crystal & system & method & remark & Mo-O distance in the transition state (breaking bond) [Å] & net Bader charge on the adsorbate in the transition state [e] & zero-point correction to the forward barrier [eV] \\
\hline
MoO$_{2}$I$_{2}$* → MoOI$_{2}$* + O* on Mo(110) precovered with 10.7 NH/nm² & periodic surface cell of 1.12 square nanometres & rev-vdW-DF2 & the saddle has no imaginary mode on a rigid slab; the layer rearranges into a higher form than its reference, and a lower one may exist & 2.87 & -2.15 & -0.01 \\